P6/mmm ThNi2(10-11) on Fm-3m RbH(100) / r²SCAN+rVV10 with HSE06 band edges (remark: this method failed a lab check: a barrier's change between two metals on one substrate) / φBn 0.49 eV / φBp 3.41 eV
PdIn contact to 3C-SiC(001) / r²SCAN with HSE06 band edges (remark: this method failed its lab check) / φBn 0.88 eV / φBp 1.35 eV
Cu(111) on a K-terminated KMgF3(001) substrate / r²SCAN+rVV10 with HSE06 band edges / φBn 5.63 eV
P63/mmc Tc(10-10) on R-3m KNdS2(10-14) / r²SCAN+rVV10 with HSE06 band edges (remark: this method failed a lab check: a barrier's change between two metals on one substrate; 4f levels left out) / φBn 0.61 eV / φBp 2.46 eV
TiAl2 contact to ZnO(10-10) / r²SCAN with HSE06 band edges (remark: this method failed its lab check) / φBn -0.38 eV / φBp 2.88 eV
rhombohedral Pd20Te7(01-12) on a cubic InSb(110) substrate / r²SCAN+rVV10 with HSE06 band edges (remark: this method failed a lab check: a barrier's change between two metals on one substrate) / φBn 0.01 eV / φBp 0.08 eV
monolayer MoSSe (S side down) on Nb(110) / r²SCAN+rVV10 with HSE06 band edges (remark: this method failed a lab check: a barrier's change between two contacts, against spectra) / φBn 0.643 eV / φBp 1.305 eV
NbGe2 on ZnO(0001) / r²SCAN with HSE06 band edges (remark: this method failed its lab check) / φBn -0.80 eV / φBp 3.30 eV